Q: What does r2SCAN give for Ta4OsC3 (space group P63/mmc)?
A: The misfit strain for the best symmetry-preserving match to AlN(0001) is 0.2 %, the minimum matching area on AlN(0001) within 2% lattice mismatch is 8 Å², the epitaxial strain on AlN(0001) (best simple symmetry-preserving lattice match) is 0.2 % and the in-plane strain for the best simple epitaxial match to (0001)-oriented AlN is 0.2 %.

Q: What does r²SCAN+rVV10 give for single-layer MoTe2 supported on VN(100)?
A: The work of adhesion W_adh for rigid separation is 0.528 J m-2, the vertical separation d_z at the interface is 3.23 Å, the WF of the contact is 3.79 eV and the vacuum level shift on adding the 2D layer is 0.259 eV.

Task: estimate the r²SCAN+rVV10 with HSE06 band edges result for trigonal SiO2(10-10) deposited on TiO2(110) (P4_2/mnm), lattice match 3.
Answer: valence-band edge of the film above that of the substrate -1.10 eV and conduction-band edge of the film above that of the substrate 3.39 eV

Task: estimate the r²SCAN+rVV10 result for a cubic RbBr(110)/rhombohedral Al2O3(01-12) junction.
Answer: ideal work of separation (W_sep) 0.467 J m-2, shortest interfacial contact distance 2.61 Å and interfacial dipole shift -1.16 eV

Task: estimate the r²SCAN+rVV10 result for a cubic PtIn2(111)/cubic CaS(100) junction.
Answer: shortest interfacial contact distance 2.67 Å and interfacial dipole shift 1.14 eV

Task: estimate the r2SCAN result for the ErOsIr(013) surface (space group Imma).
Answer: work function φ 3.98 eV

Q: What does r²SCAN+rVV10 give for a cubic SrF2(111)/rhombohedral MoS2(0001) junction?
A: The ideal work of separation (W_sep) is 0.270 J m-2, the shortest interfacial contact distance is 2.88 Å and the interfacial dipole shift is -0.0457 eV.

Task: estimate the r2SCAN result for Hf4Ta2AlC5 (space group P6_3/mmc).
Answer: volumetric mass density 12.24 g/cm3, energy relative to the most stable decomposition products 9 meV/atom, cohesion energy 7.84 eV atom⁻¹ and density of states at the Fermi level 0.24 per eV per atom

Q: What does r²SCAN+rVV10 give for a monoclinic ScNbO4(110)/cubic CdS(110) junction?
A: The ideal work of separation (W_sep) is 0.475 J m-2, the shortest interfacial contact distance is 2.25 Å and the interfacial dipole shift is -0.287 eV.

Q: What does r²SCAN+rVV10 with HSE06 band edges give for hexagonal AgCoO2(0001) deposited on tetragonal PtS(101)?
A: The valence-band edge of the film above that of the substrate is -0.520 eV and the conduction-band edge of the film above that of the substrate is 0.708 eV.

Q: What does r2SCAN give for PbYTaO6 (space group P2_1/c)?
A: The formation energy from the elements is -2.65 eV atom⁻¹.

Task: estimate the r²SCAN+rVV10 result for a rhombohedral CaSnO3(01-12)/cubic BN(100) junction.
Answer: ideal work of separation (W_sep) 2.57 J m-2, shortest interfacial contact distance 1.40 Å and interfacial dipole shift -2.07 eV

Task: estimate the r²SCAN+rVV10 result for a cubic MgO(100)/rhombohedral RbLuSe2(0001) junction.
Answer: ideal work of separation (W_sep) 0.173 J m-2, shortest interfacial contact distance 3.59 Å and interfacial dipole shift 0.211 eV

Q: What does r²SCAN+rVV10 give for a cubic Au(110)/tetragonal AlGaAs2(100) [zincblende (110)] junction?
A: The shortest interfacial contact distance is 2.48 Å and the interfacial dipole shift is 0.309 eV.

Q: What does r²SCAN+rVV10 give for X1 oxyorthosilicate-structured La2SiO5(−101) with a Pt(001) overlayer (remark: this method failed a lab check: a work of adhesion's change between two substrates)?
A: The separation work is 1.21 J m-2, the work of adhesion (limited to the metal's work of cohesion) is 1.21 J m-2 and the θ_c is 121 °.

Task: estimate the r²SCAN+rVV10 result for a tetragonal Hf5Te4(110)/trigonal SrZn2P2(0001) junction (remark: this method failed a lab check: work of separation).
Answer: ideal work of separation (W_sep) 0.891 J m-2